| Crystal | Space group | System | Theory | Remark | Result |
|---|---|---|---|---|---|
| RuNi4 | R-3m | - | HISS | doubtful: the cell isn't fully relaxed | density of states N(E) averaged over approximately EF ± 0.2 eV 0.415 states/eV per atom; spin polarization around the Fermi energy -42.44 %; maximum site-projected spin moment 1.415 Bohr magnetons |
| tetragonal YTaAs | I4/mmm | - | DFT-r2SCAN | - | highest Γ-point phonon frequency of the simulation cell 224.4 1/cm |
| InAl4As3P2 | Imm2 | - | PET-OMAD-S (machine-learned potential) | - | volume per atom 23 A^3/atom |
| monoclinic ordered BiSI0.75Cl0.25 | Cm | - | PET-OMat-S+D3(BJ) (machine-learned potential) | - | bulk modulus B 22 GPa |
| monoclinic W2MoS5Se | Cm | - | HSE06+D3(BJ) | - | theoretical bandgap 1.3 eV |
| tetragonal Be2GePbP4 | I-4 | - | DFT-HSE06 | - | ρ_calc 4.617 g/cm3; average nearest-neighbor distance ⟨dNN⟩ 2.244 Å; a-axis length 5.321 Å; unit-cell edge length c 10.71 Å; average nearest-neighbor distance at the 4-coordinate Pb site 2.559 Å |
| Al7NP3As3 | R3m | - | DFT-r2SCAN | - | formation enthalpy -0.6 eV per atom |
| LaAg2Al2 | I4/mmm | +3% uniaxial strain along [110] | DFT-r2SCAN | - | theoretical bandgap 0.0 eV |
| cubic Ni3Zn | Pm-3m | using the Ni3Al cell parameters | OFR2 | - | density of states N(E) averaged over approximately EF ± 0.2 eV 0.842 states/eV per atom; mean Fermi velocity ⟨vF⟩ 2.883 10⁵ m/s; spin polarization around the Fermi energy -44.85 %; maximum site-projected spin moment 0.446 Bohr magnetons |
| monoclinic SnZr2Se3Te3 | Cm | - | BEEF-vdW | - | formation enthalpy -0.8 eV per atom |
| rhombohedral Pb2ZnSnSe4 | R-3m | using the Pb2CdSnSe4 cell parameters | DFT-HSE06 | - | theoretical bandgap 0.4 eV |
| rhombohedral HfZrTiS6 | R3 | - | SCAN+rVV10 | - | formation enthalpy -1.7 eV per atom |
| tetragonal Mn2CoZn | P4mm | (100) in-plane biaxial strain of +1.5% | DFT-r2SCAN | - | density of states N(E) averaged over approximately EF ± 0.2 eV 0.717 states/eV per atom; mean Fermi velocity ⟨vF⟩ 2.757 10⁵ m/s; spin polarization around the Fermi energy -48.35 %; maximum site-projected spin moment 4.005 Bohr magnetons; strain energy Es 2.451 meV/atom; ⟨σ∥⟩ (tension positive) 1.868 GPa |
| rhombohedral YInCu2O4 | R-3m | (1,1) superlattice | DFT-PBEsol | - | formation enthalpy -1.8 eV per atom |
| cubic Au3NbTe4 | P-43m | (110) in-plane biaxial strain of -3% | DFT-PBEsol | - | volume per atom 29 A^3/atom |
| tetragonal Fe3N2 | I4/mmm | +0.75% [100] uniaxial strain | DFT-HSE06 | not the ground state | volume per atom 10 A^3/atom |